Q: What does SOGGA give for a (1 1 0)-oriented surface of SrNiIn4 (Cmcm) (d_slab = 12.9 Å)?
A: The electron work function is 3.43 eV.

Q: What does GGA-PBEsol give for a (0 0 1)-oriented surface of LuVO4 (P2/c) (d_slab = 5.1 Å)?
A: The surface energy γ is 0.55 J m-2.

Q: What does HSE give for a (0 1 0)-oriented surface of CdZn2O3 (Cc) (d_slab = 10.1 Å)?
A: The computed direct gap E_g,dir is 2.107 eV.

Task: estimate the r²SCAN result for a neutral Co vacancy defect (10-fold site) in ThCo9Si2 (I41/amd) (24-atom supercell).
Answer: average outward breathing displacement of the defect's nearest neighbours -0.020 angstrom and maximum atomic displacement in the host lattice 0.106 angstrom

Task: estimate the r²SCAN result for La3RhAg2In3 (P31m).
Answer: density of states within about 0.4 eV of the Fermi energy 0.836 states/eV per atom

Task: estimate the GGA-PBEsol result for a neutral N vacancy defect (site 2 of 3) in In2NAs (P1) (24-atom supercell).
Answer: computed energy gap between occupied and unoccupied states 0.000 eV

Task: estimate the r²SCAN+D3(BJ) result for an As-for-Se substitution (site 4 of 4) in 4H-NbSe2 (P-6m2) (1-in-24 replacement).
Answer: unit-cell parameter a 3.464 angstrom, lattice parameter c 25.07 angstrom, average distance from the dopant site to its 3 nearest neighbors 2.564 angstrom and relative variation of the volume per atom -0.270 %

Task: estimate the LAK result for La2Rh3Al (R-3m).
Answer: density of states within about 0.4 eV of the Fermi energy 0.402 states/eV per atom

Q: What does r²SCAN give for a Sb-for-S substitution (site 1 of 2) in ordered ZnS0.5Te0.5 (R3m) (1-in-8 replacement)?
A: The unit-cell parameter a is 4.083 angstrom, the lattice parameter c is 40.54 angstrom, the average distance from the dopant site to its 4 nearest neighbors is 2.552 angstrom and the relative variation of the volume per atom is 1.849 %.

Task: estimate the LDA result for a Te-for-Se substitution (3-fold site) in laitakarite (Bi4Se3) (1-in-12 replacement).
Answer: energy of substitution 0.22 eV

Q: What does r²SCAN give for a neutral H interstitial in MoZnInF6 (P312) (27-atom cell)?
A: The net spin magnetisation per cell is 8 μ_B and the largest local magnetic moment (spin contribution) is 1.994 μ_B.

Q: What does LDA give for a (1 0 0)-oriented surface of TlHF2 (I4/mcm) (d_slab = 5.9 Å) (remark: doubtful: it includes the strain energy of another functional's geometry)?
A: The surface energy γ is 0.24 J m-2.

Task: estimate the GGA-PBEsol result for an Er-for-Lu substitution in monoclinic fergusonite LuNbO4 (1-in-4 replacement).
Answer: net spin magnetisation per cell 3 μ_B and largest local magnetic moment (spin contribution) 2.880 μ_B

Q: What does SevenNet-l3i5 (machine-learned potential) give for Y6Pd4MgGa (I4/mmm)?
A: The G_Hill is 16.82 GPa, the Young's modulus E in the Hill approximation is 46.67 GPa, the maximum zone-centre phonon frequency ω_max of the modelled cell is 207.2 cm-1, the Y3Pd2Mg–Y3Pd2Ga mixing energy (P4/mmm endmembers as reference) is 1.675 meV/atom, the Voigt-Reuss-Hill Poisson ratio ν_VRH is 0.388 and the polycrystalline longitudinal sound velocity is 3.791 km/s.

Task: estimate the HSE result for a (10-10)-oriented surface of RbNiBr3 (P63/mmc) (d_slab = 18.8 Å) (remark: not the ground state).
Answer: electron affinity χ 2.84 eV

Task: estimate the HSE result for a neutral Si vacancy defect (site 3 of 4) in Sn2Si2Ge3 (P1) (42-atom supercell).
Answer: computed energy gap between occupied and unoccupied states 0.000 eV